Simulation summary

With MACE-MPA-0 (machine-learned potential), we obtain for Al3BAs4 in P-43m an alloy formation enthalpy from the F-43m parent compounds BAs and AlAs of 135.3 meV per atom. Calculations on AlBAs2 in P-4m2, no. 115 with PBEsol (remark: doubtful: the cell and its end members may not have kept one structure) yield an alloy formation enthalpy from the F-43m parent compounds BAs and AlAs of 218.8 meV per atom.